Calculated properties

We ran r²SCAN on Hf2SnSb3 [No. 115] and found that its volume is 23.8 Å³ per atom.